Computed values

crystal	space group	case	method	remark	result
carbon–zirconium neutral-atom pair in isolation	-	lowest electronic state found, spin-unrestricted	scalar-relativistic r2SCAN	-	twice the total spin projection (2S_z) at 1.2 Å 0.00; twice the total spin projection (2S_z) at 1.3 Å 0.00; twice the total spin projection (2S_z) at 1.4 Å 0.00
amorphous TiO2 with 4.1 OH/nm²	-	reaction [C4H10O3P]* + Ru(tmm)(CO)3 → [C4H10O3P]Ru(tmm)(CO)2* + CO (Ru(tmm)(CO)3 = tricarbonyl(trimethylenemethane)ruthenium) at a full inhibitor layer of butylphosphonic acid (bound by BuPO3H2 + OH* → PC4H10O3* + H2O; 3.4 per nm²), less one molecule per cell,, 1.46 nm² cell	optB88-vdW//r2SCAN+rVV10	not checked against measurements; one patch of a glass that a learned potential made; the reference layer relaxed to a lower form	ΔEr for non-interacting reactants going to non-interacting products 0.77 eV
tetragonal (P42/nmc) HfO2 with Sc on 12.5% of the cation sites and Nb on 12.5% of the cation sites	-	stress-free, one quasi-random Hf24Sc4Nb4O64 cell	DFT-LDA	not checked against measurements; the tetragonal cell is distorted, and is tetragonal only on average	average ion-clamped dielectric constant ε∞ 5.40
amorphous SiO2 with 4.1 OH per nm²	-	reaction O-H* + MoOCl4 → O-MoCl4(OH)*, 1.45 nm² cell, gas at 10 Pa	transition-state theory on HSE06-D3(BJ)//r2SCAN+rVV10	r2SCAN+rVV10 missed its lab check on sticking probabilities; one patch of a glass that a learned potential made; the product can fall back, so it assumes a further step that takes 1 s; the product is barely a minimum; the slab has a lower form; with estimated vibrations	log10 of the site-normalised net rate (s⁻¹) at 150 °C, parallel reactions not considered -13.3; log10 of the site-normalised net rate (s⁻¹) at 250 °C, parallel reactions not considered -13.5; log10 of the site-normalised net rate (s⁻¹) at 350 °C, parallel reactions not considered -13.6; log10 of the site-normalised net rate (s⁻¹) at 450 °C, parallel reactions not considered -13.7
germanium (Ge)	-	Si at an interstitial site (Si_i), neutral, 1e20 defects/cm³	PBEsol (partly with r2SCAN force constants) + T-matrix and Boltzmann transport	the same calculation in r2SCAN missed its lab check; from a small supercell, whose images affect the defect strongly; the host's gap nearly or wholly closes in this functional	average inverse relaxation time for phonon-defect scattering at 0.5 THz (force-constant change ΔK only) 0.11 ns⁻¹; average inverse relaxation time for phonon-defect scattering at 1 THz (force-constant change ΔK only) 2.4 ns⁻¹; average inverse relaxation time for phonon-defect scattering at 1.5 THz (force-constant change ΔK only) 63 ns⁻¹; average inverse relaxation time for phonon-defect scattering at 2 THz (force-constant change ΔK only) 95 ns⁻¹; average inverse relaxation time for phonon-defect scattering at 3 THz (force-constant change ΔK only) 87 ns⁻¹; average inverse relaxation time for phonon-defect scattering at 4 THz (force-constant change ΔK only) 60 ns⁻¹
amorphous InGaZnO4	-	O atom (bonded to 1 Ga and 2 Zn; 2.76 Å from the defect) at interstitial H (charge +1; as a hydroxyl; nearest metals In at 2.6 Å, In at 2.7 Å, Ga at 3.0 Å, Ga at 3.0 Å and Zn at 3.4 Å)	DFT (r2SCAN)	not checked against measurements; a learned potential made the glass; without the cell's charged background, about 0.2 eV higher per unit of positive charge; with the core hole its sign may differ	O 1s binding energy shift without final-state effects, relative to the O average in the defect-free film -0.21 eV; O 1s binding energy shift in the initial-state approximation, relative to the same atom without the defect 0.12 eV
Ru(0001) (clean surface)	-	reaction [C2H5S]* + HfCl4 → Cl* + [C2H5S]HfCl3 at a full inhibitor layer of diethyl sulfide (bound by Et2S → C2H5S* + C2H5*; 2.5 per nm²), 1.57 nm² cell	r2SCAN+rVV10	not checked against measurements; the separated products may be too high	ΔEr for non-interacting reactants going to non-interacting products 1.19 eV
amorphous In-Ga-Zn oxide (In:Ga:Zn = 2:1:1)	-	O atom (bonded to 3 In at 2.04 to 2.11 Å), defect-free, quenched sample 6	DFT (r2SCAN)	such values missed their lab check; a learned potential made the glass	¹⁷O NMR quadrupolar coupling parameter C_Q 5.03 MHz; asymmetry parameter of the nuclear quadrupole interaction 0.28
β-silicon nitride	-	Al–C complex (AlSi–CSi), charge 0, C1 symmetry, local vibrational mode: the highest of 3	PBEsol at r2SCAN's lattice	-	mode frequency (harmonic) 1322 cm^-1
gas-phase dissociative electron attachment e⁻ + SbH2(OMe) → SbH2⁻ + OCH3	-	-	ωB97M-V//ωB97X-D3(BJ)	not checked against measurements	thermodynamic threshold energy at 0 K 1.34 eV
nickel disilicide (NiSi2)	-	[11-2]-oriented open step edge on the (111) face, fluorite structure, unreconstructed, terrace ending in a whole Si-Ni-Si layer, one layer high, from the vicinal (021) surface with terraces 3.8 Å wide, third lowest-energy edge termination in PBEsol at midway chemical potentials, whose least coordinated atom is Si with 4 neighbours, stoichiometric, for the Si atom with 8 neighbours within 2.80 Å	DFT (PBEsol)	-	atomic shift from the bulk-truncated position perpendicular to the vicinal plane (positive toward the vacuum) 0.09 Å; average bond length change relative to bulk 0.6 %
amorphous HfO2 with 6.7 OH/nm²	-	1,2-ethanedithiol adsorbed, 1.19 nm² cell, gas at 10 Pa	transition-state theory on rev-vdW-DF2//r2SCAN+rVV10	not checked against measurements; one patch of a glass that a learned potential made	log10 θeq of the intact molecule at 250 °C, neglecting reactions -3.6
an extra Sr atom in organosilicate glass (SiCOH) with one methyl group to each Si	-	charge 0, mean over cells' lowest sites	DFT (r2SCAN)	the glass is a bond-switching model	Bader charge on the Sr atom 1.67 e; net spin magnetization 0 Bohr magnetons
metallic rhodium (Rh)	Fm-3m, No. 225	random distribution of interstitial hydrogen, 5.8 per 100 lattice sites, atoms at rest, averaged over directions	LDA + Kubo-Greenwood on PBEsol geometries	not checked against measurements; the extrapolation to zero broadening is over 20% unsure; may be somewhat high, as the method gives the perfect crystal a resistivity too	ρ0 1.3 μΩ-cm; ratio of residual resistivity ρ0 to defect content 0.23 μΩ cm per % of sites
H at the coincidence interface of Al(111) with Al2-terminated α-Al2O3(0001)	-	one solute atom per 0.83 nm², matched at 3:1 surface cells, rotated by 30°, Al2O3 strained by 2.8% and 2.8%	DFT (PBEsol)	the same calculation in r2SCAN missed its lab check; an idealized interface, with no sites tried inside the Al2O3; the interface's composition is only metastable; the fracture surfaces are metastable; the conductor would break within itself first	free-surface minus interface segregation energy per solute atom (Rice-Wang, negative = embrittling), with the solute on the Al fracture surface 0.09 eV
silicon (Si)	-	Te on a lattice site (TeSi), charge +2, no free-carrier scattering, 1e20 defects/cm³	PBEsol (partly with r2SCAN force constants) + T-matrix and Boltzmann transport	the same calculation in r2SCAN missed its lab check on dopants that give free carriers	mean phonon-defect scattering rate at 1 THz (mass perturbation only) 0.51 ns⁻¹; mean phonon-defect scattering rate at 1.5 THz (mass perturbation only) 4.0 ns⁻¹; mean phonon-defect scattering rate at 2 THz (mass perturbation only) 30 ns⁻¹; mean phonon-defect scattering rate at 3 THz (mass perturbation only) 140 ns⁻¹; mean phonon-defect scattering rate at 4 THz (mass perturbation only) 53 ns⁻¹; mean phonon-defect scattering rate at 6 THz (mass perturbation only) 52 ns⁻¹